{"formula": "the reaction cyclo[CH(O)CHCHCHCHCH]* + O* → cyclo[CCHCH(O)CHCHCH]* + OH* on Ru(10-15)", "xc": "harmonic transition-state theory on optB88-vdW//rev-vdW-DF2", "remark": "the same calculation in rev-vdW-DF2 missed its lab check on barriers", "log10(kf/s⁻¹) at 200 °C, per site at unit coverages": 0.6, "log10(kf/s⁻¹) at 300 °C, per site at unit coverages": 2.8, "log10(kf/s⁻¹) at 400 °C, per site at unit coverages": 4.3, "log10 of the reverse rate constant in s⁻¹ at 300 °C, per site at unit coverages": 6.1}
{"formula": "aqueous cleavage of the Si-O bond of Si(OCH3)2(CH2OC(O)(CH2CH2CH3))-OCH3 by OH⁻", "case": "3 further explicit waters, etchant at 1 mol/L, associative path", "xc": "PBE0-D3(BJ)/SMD//B3LYP-D4", "remark": "this method missed its lab check; the change with temperature is unreliable", "log10 of the Eyring rate constant per bond (s⁻¹) at 80 °C and 1 M etchant": 0.7}